r²SCAN gives an O atom (bonded to 1 In, 1 Ga and 1 Zn; 2.71 Å from the defect) at an O vacancy holding two H (charge 0; as two H on metals; the missing O was bonded to 3 Zn; nearest metals Zn at 1.6 Å, Zn at 2.1 Å, Zn at 2.3 Å, Zn at 3.1 Å and In at 3.7 Å) in amorphous InGaZnO4 (cooled at 270 K/ps) (remark: not checked against measurements; a learned potential made the glass; with the core hole its sign may differ) an initial-state O 1s binding-energy shift (relative to its element's mean in the defect-free film) of -0.39 eV and an initial-state O 1s binding-energy shift (relative to the same atom without the defect) of 0.03 eV.